MACE-MPA-0 (machine-learned potential) run on Li5PO (space group P4/mmm) (remark: doubtful: the cell is unstable against strain in DFT) finished: second-order elastic constant C11 = 83.54 GPa, second-order elastic constant C12 = 40.41 GPa, second-order elastic constant C13 = 41.81 GPa, second-order elastic constant C33 = 104.8 GPa, second-order elastic constant C44 = -30.40 GPa
SevenNet-l3i5 (machine-learned potential) run on Au6Al (space group R-3, rhombohedral) finished: second-order elastic constant C11 = 168.6 GPa, second-order elastic constant C12 = 116.5 GPa, second-order elastic constant C13 = 104.0 GPa, second-order elastic constant C33 = 105.8 GPa, second-order elastic constant C44 = 6.17 GPa
GGA-PBEsol run on CoPtAs (space group P4/nmm, tetragonal) (remark: doubtful: the cell is unstable against strain in DFT) finished: second-order elastic constant C11 = 270.7 GPa, second-order elastic constant C12 = 161.6 GPa, second-order elastic constant C13 = 175.9 GPa, second-order elastic constant C33 = 363.1 GPa, second-order elastic constant C44 = -55.58 GPa
PET-OMat-S (machine-learned potential) run on PdPtCu4Zn6 (space group I4/mmm) finished: second-order elastic constant C11 = 198.8 GPa, second-order elastic constant C12 = 49.50 GPa, second-order elastic constant C13 = 120.5 GPa, second-order elastic constant C33 = 130.9 GPa, second-order elastic constant C44 = 76.48 GPa
SevenNet-l3i5 (machine-learned potential) run on Ba6IrO (space group P-31m, trigonal) finished: second-order elastic constant C11 = 1.95 GPa, second-order elastic constant C12 = 0.70 GPa, second-order elastic constant C13 = 0.66 GPa, second-order elastic constant C33 = 52.24 GPa, second-order elastic constant C44 = -0.06 GPa
MACE-MPA-0 (machine-learned potential) run on Hf2Sn (space group I4/mmm, tetragonal) finished: second-order elastic constant C11 = 99.30 GPa, second-order elastic constant C12 = 127.2 GPa, second-order elastic constant C13 = 89.59 GPa, second-order elastic constant C33 = 195.2 GPa, second-order elastic constant C44 = 74.76 GPa
PET-OMat-S (machine-learned potential) run on AuNiIn2 (space group P3m1, trigonal) finished: second-order elastic constant C11 = 56.22 GPa, second-order elastic constant C12 = 49.81 GPa, second-order elastic constant C13 = 61.79 GPa, second-order elastic constant C33 = 114.2 GPa, second-order elastic constant C44 = 0.34 GPa
vdW-DF2 run on γ-La (remark: doubtful: the cell is unstable against strain in DFT) finished: second-order elastic constant C11 = -6.62 GPa, second-order elastic constant C12 = 44.41 GPa, second-order elastic constant C44 = 8.69 GPa; vs measured: C44 10 GPa (bcc, bcc phase, stabilised by temperature)
PET-OMat-S (machine-learned potential) run on ordered Ba0.5Ca0.5O (space group P4/nmm, tetragonal) finished: second-order elastic constant C11 = -21.79 GPa, second-order elastic constant C12 = 180.2 GPa, second-order elastic constant C13 = 39.28 GPa, second-order elastic constant C33 = 111.4 GPa, second-order elastic constant C44 = 22.00 GPa
SevenNet-l3i5 (machine-learned potential) run on Ta2Ag2C (space group R-3m, rhombohedral) finished: second-order elastic constant C11 = 174.4 GPa, second-order elastic constant C12 = 112.4 GPa, second-order elastic constant C13 = 129.5 GPa, second-order elastic constant C33 = 228.2 GPa, second-order elastic constant C44 = -37.06 GPa
PET-OMat-S (machine-learned potential) run on NiAuCu3In (space group P-6m2, hexagonal) finished: second-order elastic constant C11 = 144.7 GPa, second-order elastic constant C12 = 181.0 GPa, second-order elastic constant C13 = 60.56 GPa, second-order elastic constant C33 = 245.7 GPa, second-order elastic constant C44 = 5.68 GPa
PET-OMAD-S+D3(BJ) (machine-learned potential) run on CaIn2S4 (space group R3m, rhombohedral) finished: second-order elastic constant C11 = 66.08 GPa, second-order elastic constant C12 = 61.94 GPa, second-order elastic constant C13 = 54.26 GPa, second-order elastic constant C33 = 85.68 GPa, second-order elastic constant C44 = -14.50 GPa
LDA run on Ru2Mn (space group P-3m1) (remark: not the ground state; doubtful) finished: second-order elastic constant C11 = 460.6 GPa, second-order elastic constant C12 = 294.1 GPa, second-order elastic constant C13 = 132.9 GPa, second-order elastic constant C33 = 544.3 GPa, second-order elastic constant C44 = 39.60 GPa, magnetocrystalline anisotropy energy (positive for an easy axis) = 0.002 meV atom⁻¹
r²SCAN run on LaFe2Zn2C (space group P4/mmm, tetragonal) (remark: doubtful: the cell is unstable against strain in DFT) finished: second-order elastic constant C11 = 120.4 GPa, second-order elastic constant C12 = 184.1 GPa, second-order elastic constant C13 = 66.92 GPa, second-order elastic constant C33 = 174.3 GPa, second-order elastic constant C44 = 75.45 GPa
EAM (force field) run on TaNiAgAl (space group F-43m, cubic) finished: second-order elastic constant C11 = 88.36 GPa, second-order elastic constant C12 = 102.8 GPa, second-order elastic constant C44 = 45.11 GPa
GGA-PBEsol run on RhPtAl2 (space group Fm-3m) (remark: doubtful: the cell is unstable against strain in DFT) finished: second-order elastic constant C11 = 174.1 GPa, second-order elastic constant C12 = 224.7 GPa, second-order elastic constant C44 = 105.2 GPa
optB88-vdW run on NbOs3 (space group Pm-3m, cubic) (remark: doubtful) finished: second-order elastic constant C11 = 498.1 GPa
PET-OMat-S (machine-learned potential) run on YV2O6 (space group P-31m, trigonal) finished: second-order elastic constant C11 = 228.3 GPa, second-order elastic constant C12 = 190.8 GPa, second-order elastic constant C13 = 103.5 GPa, second-order elastic constant C33 = 188.8 GPa, second-order elastic constant C44 = 56.46 GPa
MACE-MPA-0 (machine-learned potential) run on LaC2 (space group Fm-3m, cubic), cell parameters taken from LaN2 finished: second-order elastic constant C11 = 44.02 GPa, second-order elastic constant C12 = 77.54 GPa, second-order elastic constant C44 = -2195 GPa
PET-OMat-S (machine-learned potential) run on SrZn6 (space group P4/mmm, tetragonal) (remark: doubtful: the cell is unstable against strain in DFT) finished: second-order elastic constant C11 = 54.90 GPa, second-order elastic constant C12 = 27.12 GPa, second-order elastic constant C13 = 31.41 GPa, second-order elastic constant C33 = 90.66 GPa, second-order elastic constant C44 = -131.0 GPa
PET-OMat-S (machine-learned potential) run on Pd2NiSi2 (space group P3m1) finished: second-order elastic constant C11 = 128.2 GPa, second-order elastic constant C12 = 130.3 GPa, second-order elastic constant C13 = 109.4 GPa, second-order elastic constant C33 = 211.2 GPa, second-order elastic constant C44 = 50.92 GPa
EAM (force field) run on B2 PdCu (space group Pm-3m, cubic) finished: second-order elastic constant C11 = 126.6 GPa, second-order elastic constant C12 = 146.1 GPa, second-order elastic constant C44 = 80.21 GPa
MACE-MPA-0 (machine-learned potential) run on Pt4CuAl5 (space group P4/mmm, tetragonal) finished: second-order elastic constant C11 = 135.4 GPa, second-order elastic constant C12 = 171.6 GPa, second-order elastic constant C13 = 158.2 GPa, second-order elastic constant C33 = 275.7 GPa, second-order elastic constant C44 = 74.44 GPa
PET-OMAD-S (machine-learned potential) run on TaAg3 (space group I4/mmm, tetragonal), cell parameters taken from TaPd3 finished: second-order elastic constant C11 = 290.6 GPa, second-order elastic constant C12 = 291.0 GPa, second-order elastic constant C13 = 228.8 GPa, second-order elastic constant C33 = 273.1 GPa, second-order elastic constant C44 = 89.43 GPa
SevenNet-0 (machine-learned potential) run on Ni3PO7 (space group R3m, rhombohedral) (remark: not the ground state; doubtful: it relaxed to a cell whose proportions differ from the given one's by over 8%) finished: second-order elastic constant C11 = -31.80 GPa, second-order elastic constant C12 = 145.2 GPa, second-order elastic constant C13 = 58.50 GPa, second-order elastic constant C33 = 137.2 GPa, second-order elastic constant C44 = -11.03 GPa
SevenNet-0 (machine-learned potential) run on ZrC12 (space group Fm-3m, cubic) finished: second-order elastic constant C11 = 659.3 GPa, second-order elastic constant C12 = 108.9 GPa, second-order elastic constant C44 = -66.13 GPa
PET-OMat-S (machine-learned potential) run on ZnSe (space group P63/mmc) finished: second-order elastic constant C11 = 105.9 GPa, second-order elastic constant C12 = 74.29 GPa, second-order elastic constant C13 = 51.02 GPa, second-order elastic constant C33 = 127.8 GPa, second-order elastic constant C44 = -5.17 GPa
GGA-PBEsol run on PbCdTe2 (space group P3m1) finished: second-order elastic constant C11 = 40.43 GPa, second-order elastic constant C12 = 22.27 GPa, second-order elastic constant C13 = 22.43 GPa, second-order elastic constant C33 = 47.86 GPa, second-order elastic constant C44 = -17.87 GPa
PET-OMAD-S (machine-learned potential) run on WTi4C5 (space group R3m, rhombohedral) finished: second-order elastic constant C11 = 134.6 GPa, second-order elastic constant C12 = 368.9 GPa, second-order elastic constant C13 = 48.44 GPa, second-order elastic constant C33 = 300.4 GPa, second-order elastic constant C44 = 52.54 GPa
GGA-PBEsol run on CsCl-type NbRu (remark: doubtful: the cell is unstable against strain in DFT) finished: second-order elastic constant C11 = 158.1 GPa, second-order elastic constant C12 = 304.4 GPa, second-order elastic constant C44 = 77.71 GPa
r²SCAN run on KInBr3 (space group R-3, rhombohedral), cell parameters taken from KInCl3 finished: second-order elastic constant C11 = 46.54 GPa, second-order elastic constant C12 = 42.05 GPa, second-order elastic constant C13 = 29.02 GPa, second-order elastic constant C33 = 20.80 GPa, second-order elastic constant C44 = -19.37 GPa
GGA-PBEsol run on Ag2CdSTe (space group P3m1) finished: second-order elastic constant C11 = 72.60 GPa, second-order elastic constant C12 = 69.54 GPa, second-order elastic constant C13 = 46.97 GPa, second-order elastic constant C33 = 78.45 GPa, second-order elastic constant C44 = 5.68 GPa